First-principles data

formula & space group & case & functional & remark & electron affinity χ [eV] & expt. \\
\hline
Bi3SbTe6 & Cm & sheet, 1 layer & HSE06@PBE & - & 4.10 & - \\
Ga$_{3}$P$_{2}$As (100) & I$\bar{4}$m2 & film 5.8 angstroms in thickness & PBE & - & 4.97 & - \\
stranskiite (CuZn$_{2}$As$_{2}$O$_{8}$) & - & (001)-oriented surface, film 18.8 angstroms in thickness & r²SCAN & - & 6.05 & - \\
ilmenite CdSnO$_{3}$ (0001) & - & film 10.0 angstroms in thickness & vdW-DF-cx & - & 4.69 & - \\
α-cadmium sulphate(100) surface & Pmn2$_{1}$ & 9.8 Å thick & r²SCAN & - & 4.35 & - \\
WMoSe4 & Pmma & sheet, 1 layer & PBE+D3(BJ) & - & 3.67 & - \\
Mg$_{2}$SSe (110) & P4/mmm & film 13.3 angstroms in thickness & r²SCAN & - & 2.75 & - \\
B3 AlAs (110) & - & film 10.1 angstroms in thickness & HSE06+D3(BJ) & - & 4.35 & AlAs (F-43m): electron affinity = 3.5 eV (approximate value) \\
beta-Ge$_{3}$N$_{4}$ (0001) & P6$_{3}$/m & film 7.7 angstroms in thickness & revPBE & - & 4.91 & - \\
GaPO4 & C2221 & (110) surface, 9.9 Å film & HSE06@PBE & - & 3.65 & - \\
InGaAs2 & P3m1 & (11-20) surface, 8.4 Å film & PBE & - & 4.00 & - \\
InAl2P2As & P3m1 & (11-20) surface, 6.0 Å film & LDA & - & 5.25 & - \\
WMoTe$_{4}$ & Pmma & freestanding sheet, 2 ML & WC & - & 3.81 & - \\
CdMgSSe & R3m & (11-20) surface, 6.2 Å film & PBEsol & - & 3.74 & - \\
BiSb$_{3}$S$_{3}$Te$_{3}$ & - & freestanding sheet & LAK & doubtful & 4.39 & - \\
1T-HfS$_{2}$ & - & freestanding sheet, 3 ML & r2SCAN+D3(BJ) & - & 5.12 & - \\